reaction Ru(Me-amd)2* + H* → Ru(Me-amd)* + HMe-amd* on Ru(10-15), HMe-amd: N,N'-dimethylacetamidine, Me-amd: N,N'-dimethylacetamidinate
functional: optB88-vdW//rev-vdW-DF2
remark: the same calculation in rev-vdW-DF2 missed its lab check; the barrier may be far too high, as the path may not begin at the reactant's lowest pose
ΔE‡ from the separately adsorbed reactants: 1.43 eV

SiMe3(NHSiMe3) adsorbed on bare RuO2(110), molecular adsorbate, areal density 0.85 nm⁻²
functional: r²SCAN+rVV10
remark: the slab's magnetism is unchecked; the slab's magnetism is probably much exaggerated
net QTAIM charge of the adsorbate: 0.32 e
change in work function on adsorption (ΔΦ): -1.21 eV
modulus of the adsorbate's Hirshfeld-projected spin magnetic moment: 0.00 Bohr magnetons

clean Ta-terminated θ-TaN(0001) surface with an adsorbed Pd_6 cluster, most stable cluster geometry obtained, surface reaction not included
functional: RPBE
remark: the same calculation in r2SCAN+rVV10 missed its lab check; a larger cell may hold a lower, longer shape; this method wrongly makes the bulk metal magnetic
formation energy per atom relative to the bulk metal: -1.16 eV

the reaction SiCl2CH2CHCH2* → CH2CHCH2* + SiCl2* on Si-terminated MnP-type RhSi(011) (axes b < a < c)
functional: r²SCAN+rVV10//rev-vdW-DF2
remark: not checked against measurements
ΔE_rxn (species adsorbed separately): -0.09 eV